hexagonal WTaC2 (P-6m2, no. 187), (11-20)-oriented surface, d_slab = 7.4 Å by HSE => calculated band gap 0.00 eV
monoclinic Mo3Se2S2Te2 (Cm, no. 8) by r²SCAN+rVV10 => density 6.616 g/cm³, mean distance to the nearest neighbour 2.505 Å, lattice constant a 13.41 Å, lattice constant b 3.340 Å, lattice constant c 10.19 Å, β of the conventional cell 122.7 °
tetragonal In2PAs (P4/mmm, no. 123), (110)-oriented surface, d_slab = 11.1 Å by PET-OMAD-S (machine-learned potential) => surface energy 0.37 J/m2
monoclinic As2O3 (C2, no. 5), two-dimensional structure, 4 monolayers by rev-vdW-DF2 => calculated band gap 3.56 eV; vs experiment: bulk As2O3 (monoclinic, P21/c): band gap = 4.0 eV
hexagonal CdBaOPo (P63mc, no. 186), (11-20)-oriented surface, d_slab = 6.7 Å by r²SCAN => calculated smallest direct gap 2.097 eV
monoclinic PtSnHfSe6 (Cm, no. 8) by MACE-MPA-0+D3(BJ) (machine-learned potential) (remark: without LO-TO splitting) => top optical phonon 212 cm-1
monoclinic Pt8LaCa3 (Cm, no. 8), yttrium substituting for calcium (next to 4 Ca and 12 Pt), on 1 of 9 sublattice sites by r²SCAN => substitution energy -0.56 eV
tetragonal Ni4PdPt3 (P4mm, no. 99), (110)-oriented surface, d_slab = 7.6 Å by HSE (remark: doubtful) => work function 4.71 eV
monoclinic Al3InAsSb3 (Cm, no. 8) by optPBE-vdW => mean electron mass 0.08 m_e
SiO2 (C2/c), Br substituting for O (site 1 of 3), 2.78% Br by HSE => mean distance from the doped site to its 2 nearest neighbours 2.548 Å, change in volume per atom 5.771 %
NiAs-type AlP, (10-10)-oriented surface, d_slab = 9.3 Å by LDA (remark: doubtful: it includes the strain energy of another functional's geometry) => surface energy 1.34 J/m2
orthorhombic NiRhNb (Amm2, no. 38), (010)-oriented surface, d_slab = 7.2 Å by mBEEF => work function 4.25 eV
orthorhombic Cu5Au6Ni (Immm, no. 71), (001)-oriented surface, d_slab = 11.9 Å by HSE03 => density of states within about 0.2 eV of the Fermi level 0.284 states/eV per atom
TiMo3Se5Te3 (P1), neutral Se interstitial, 24-atom cell, from the pure elements by r²SCAN+rVV10 => defect formation energy 1.71 eV
Al5P2As2Sb (R3m), (11-20) surface, 6.0 Å film by HSE => mean distance to the nearest neighbour 2.402 Å, distance between the film's outermost nuclei 4.961 Å, shortest distance between two atoms 2.314 Å
L12 Ru3Nb, indium substituting for niobium, on 1 of 8 sublattice sites by TM (remark: doubtful: it includes the strain energy of another functional's geometry) => substitution energy 1.87 eV